Computed values

unmodified (-111) face of monoclinic-phase ZrO2, etch step *ZrF + HF(g) → *ZrF-F + H (on 1 O) (HF splitting its H-F bond; once the site has reacted with 1 HF), lateral cell area of 1.33 nm² / ωB97M-V//r²SCAN+rVV10 (remark: not checked against measurements; a higher saddle may lie on the way; the saddle covers only a later part of the step; the saddle covers only part of the step) / reverse activation energy 0.06 eV
α-cristobalite SiO2(101) with 4.9 single silanols per nm², etch step (*O)3Sn(OH) + HF(g) → (*O)3SnF + H2O(g) (HF replacing OH; Sn in place of the reacting Si atom), 1.63 nm² cell / rev-vdW-DF2//r²SCAN+rVV10 (remark: r2SCAN+rVV10 missed its lab check on barriers; a higher saddle may lie on the way; the saddle covers only a later part of the step; the saddle covers only part of the step) / reverse barrier from the adsorbed products 0.12 eV
O vacancy near the amorphous Al2O3/amorphous In3GaZn2O8 interface, 1.7 Å into the amorphous In3GaZn2O8 from interface 2, total charge +2, reaction: H in the O vacancy + H on a nearby anion → the vacancy + H2 / HSE06 (remark: one path at one site in one model; may include a change elsewhere in the stack; the products have a lower arrangement; not checked against measurements) / reverse activation energy 0.06 eV / energy change of the reaction (products minus reactants) 1.35 eV
Si0.5Ge0.5(100)-(2×1), with one F on each dimer atom, etch step F(g) → F (on the site's own Ge), with none of the surface's bonds parted (the first reaction of F• near the Ge-Ge back bond of (*Ge)2GeF2; once the site has reacted with 1 F2), 1.22 nm² cell / HSE06-D3(BJ)//r²SCAN+rVV10 (remark: this method missed its lab check on barriers; a barrierless path may exist; another bond may react more easily; its electronic state is in doubt; one random arrangement of the alloy; semilocal DFT tends to lower or remove radicals' barriers; the etchant has already bound at the start; the saddle covers only part of the step; the saddle may be that of another motion) / reverse activation energy 0.32 eV
Si(111) capped by a monolayer of Br, one on each topmost Si, etch step (*Si)2SiBr2 + HBr(g) → (*Si)SiBr3 + *SiH (HBr breaking the Si-Si back bond; once the site has reacted with 1 HBr), lateral cell area of 1.15 nm² / HSE06-D3(BJ)//r²SCAN+rVV10 (remark: r2SCAN+rVV10 missed its lab check on barriers; a barrierless path may exist; a higher saddle may lie on the way; includes the strain of a crowded layer; other bonds change too; the saddle covers only a later part of the step; the saddle covers only part of the step) / reverse activation energy 1.99 eV
a Ga dangling bond (backed by three N) near the interface of SiO2 on the polar faces of Al0.25Ga0.75N, 0.6 Å into the Al0.25Ga0.75N from interface 1, the metal face, (0001), of Al0.25Ga0.75N against SiO2, total charge 0, reaction: Ga• + HF → Ga-F + H / LC-ωPBE (remark: one path at one site in one model; the released atom ends up bonded, not free; an end point may not be fully relaxed; more than one step, with one saddle converged; the path dips below its end; no saddle lies above both ends; not checked against measurements) / reverse activation energy 1.15 eV
O vacancy near the amorphous SiO2/amorphous InGaZnO4 interface, 3.1 Å into the amorphous InGaZnO4 from interface 2, total charge +1, reaction: H in the O vacancy → the vacancy + H on a nearby anion / HSE06 (remark: one path at one site in one model; the products have a lower arrangement; not checked against measurements) / reverse activation energy 0.66 eV / energy change of the reaction (products minus reactants) 0.35 eV
β-Si3N4(0001) with 6.0 NH2 and 6.0 NH per nm², etch step (*N)SnF3 + HCl(g) → *NH + SnClF3(g) (HCl breaking the last Sn-N back bond; once the site has reacted with 2 HF; Sn in place of the reacting Si atom; the site also has a dative bond to *NH; the site also has a dative bond to *NH2), 1.50 nm² cell / r²SCAN+rVV10 (remark: this method missed its lab check on barriers; a higher saddle may lie on the way; the saddle covers only a later part of the step; the saddle covers only part of the step) / reverse barrier from the adsorbed products 1.43 eV
Pt(111) with a terrace F coverage of 0.9 nm⁻², etch step *PtF + *F → PtF2(g) (the Pt is an adatom, and takes F from the terrace), lateral cell area of 1.07 nm² / RPBE//r²SCAN+rVV10 (remark: not checked against measurements; its electronic state is in doubt; the product is barely a minimum) / reverse barrier from the adsorbed products 0.09 eV
a regular Si-O bond near the interface of HfO2/SiO2 on Si0.75Ge0.25(001) strained to Si, 0.5 Å into the amorphous SiO2 from interface 1, the upper (001) face of Si0.75Ge0.25 against SiO2, total charge 0, reaction: Si-O + H2O → Si-OH + H-O / HISS (remark: one path at one site in one model; may include a change elsewhere in the stack; the end differs between HSE06 and r2SCAN; not checked against measurements) / reverse activation energy 1.21 eV / energy change of the reaction (products minus reactants) 1.63 eV
regular Si-Si bond near the SiO2/strained-Si0.75Ge0.25(001) interface (lattice-matched in plane to Si), 1.6 Å into the Si0.75Ge0.25 from interface 1, total charge 0, reaction: Si-Si + NH3 → Si-NH2 + H-Si / HISS (remark: one path at one site in one model; the bonds that change differ from those named; not checked against measurements) / reverse activation energy 1.91 eV
amorphous HfO2 with 6.7×10¹⁴ OH/cm², reaction O-H* + ZrCp(NMe2)3 → O-Zr(C5H5)(NMe2)2* + HNMe2 (first ligand exchange), 1.19 nm² slab cell / rev-vdW-DF2//r²SCAN+rVV10 (remark: r2SCAN+rVV10 missed its lab check on barriers; a barrierless path may exist; one patch of a glass that a learned potential made; other bonds change too) / reverse barrier from the adsorbed products 0.58 eV / overall kinetic barrier for reaction and desorption (largest cumulative climb between any state and a later one) 0.48 eV
Ge dangling bond backed by two Si and one Ge near the interface of SiO2 on relaxed Si0.5Ge0.5(001), 0.9 Å into the Si0.5Ge0.5 from interface 1, total charge 0, reaction: Ge• + H2O → Ge-OH + H / LC-ωPBE (remark: one path at one site in one model; the released atom ends up bonded, not free; the products have a lower arrangement; not checked against measurements) / reverse activation energy 0.56 eV / energy change of the reaction (products minus reactants) 0.69 eV
hydroxylated alpha-Al2O3 (0001) surface with 15.3 bridging OH groups per square nanometre, reaction O-H* + O-SiH2(NHtBu)* → (O)2SiH2* + tBuNH2 (later ligand exchange; following O-H* + SiH2(NHtBu)2 → O-SiH2(NHtBu)* + tBuNH2; the grafted Si is bonded to one O of the surface), 1.37 nm² slab cell / rev-vdW-DF2//r²SCAN+rVV10 (remark: r2SCAN+rVV10 missed its lab check on barriers; a higher saddle may lie on the way; the by-product is still bonded) / reverse barrier from the adsorbed products 0.33 eV
near-interface Si dangling-bond defect backed by one N and two C at nitrided SiO2 on 4H-SiC(11-20), 0.6 Å into the 4H-SiC from interface 1, total charge 0, reaction: Si-F + H2O → Si-OH + HF / HISS (remark: one path at one site in one model; an end point may not be fully relaxed; more than one step, with one saddle converged; not checked against measurements) / reverse activation energy 0.45 eV
otherwise H-covered 4H-SiC(000-1) with bilayer steps, reaction Br* + H* → HBr(g) (recombinative desorption) at an atom of a step's edge and the lower terrace's nearest (Si-Br and C-H), 2.62 nm² cell / r²SCAN+rVV10 (remark: this method missed its lab check on barriers; a spin crossing wasn't calculated; other bonds change too) / reverse barrier from the adsorbed products 0.34 eV / overall kinetic barrier for reaction and desorption (largest cumulative climb between any state and a later one) 4.56 eV